Simulation summary

## BiGaO4 (P2/c), spin-unpolarized
r²SCAN results
heat of formation: -1.4 eV/atom